Computed values

HSE06 run on 4H-silicon carbide in No. 186, Ti–P defect pair (Ti_Si–P_Si), 4H polytype, charge 0, spin 1/2, on the quasi-cubic site of Si and the quasi-cubic site of Si, about C1 symmetry, nucleus: Si with 4 C at 1.84 to 1.89 Å, 3.09 Å from the atom with the most spin (remark: the isotropic part lacks core polarization) finished: principal ²⁹Si hyperfine value (smallest in size) = -22.5 MHz, principal ²⁹Si hyperfine value (middle in size) = -22.9 MHz, principal ²⁹Si hyperfine value (largest in size) = -28.0 MHz
HSE06 run on diamond cubic Si in Fd-3m, S on Si's site next to Se on Si's site, charge +1, spin 1/2, about C3v symmetry, nucleus: Si with 4 Si at 2.35 to 2.36 Å, 4.62 Å from the atom with the most spin, mean of 3 alike (remark: probably depends on the cell's size; sensitive to the k-mesh; the isotropic part lacks core polarization) finished: principal ²⁹Si hyperfine value (smallest in size) = -12.8 MHz, principal ²⁹Si hyperfine value (middle in size) = -13.0 MHz, principal ²⁹Si hyperfine value (largest in size) = -14.1 MHz
HSE06 run on HfSiO4 in I41/amd, B on Si's site next to interstitial H, charge +1, spin 1/2, about C1 symmetry, nucleus: Si with 4 O at 1.62 to 1.63 Å, 3.2 Å from the atom with the most spin (remark: the isotropic part lacks core polarization) finished: principal ²⁹Si hyperfine value (smallest in size) = 0.29 MHz, principal ²⁹Si hyperfine value (middle in size) = 1.32 MHz, principal ²⁹Si hyperfine value (largest in size) = 1.45 MHz
HSE06 run on Si2N2O in Cmc21, vanadium (V, which isn't a vacancy) on Si's site, charge 0, spin 1/2, about C1 symmetry, nucleus: Si with 1 O at 1.62 Å and 3 N at 1.71 to 1.73 Å, 3.07 Å from the atom with the most spin (remark: the isotropic part lacks core polarization) finished: principal ²⁹Si hyperfine value (smallest in size) = -9.25 MHz, principal ²⁹Si hyperfine value (middle in size) = -9.85 MHz, principal ²⁹Si hyperfine value (largest in size) = -11.7 MHz
HSE06 run on beta-silicon nitride in No. 176, vanadium replacing Si, charge -2, spin 3/2, about Cs symmetry, nucleus: Si with 4 N at 1.64 to 1.77 Å, 2.98 Å from the atom with the most spin (remark: the isotropic part lacks core polarization) finished: principal ²⁹Si hyperfine value (smallest in size) = -6.84 MHz, principal ²⁹Si hyperfine value (middle in size) = -6.88 MHz, principal ²⁹Si hyperfine value (largest in size) = -8.35 MHz
HSE06 run on quartz (silica) in No. 154, Sn–Ge defect pair (Sn_Si–Ge_Si), charge -1, spin 1/2, about C1 symmetry, nucleus: Si with 4 O at 1.58 to 1.63 Å, 3.34 Å from the atom with the most spin (remark: a lower, rearranged state exists; the isotropic part lacks core polarization) finished: principal ²⁹Si hyperfine value (smallest in size) = -12.5 MHz, principal ²⁹Si hyperfine value (middle in size) = -12.6 MHz, principal ²⁹Si hyperfine value (largest in size) = -14.9 MHz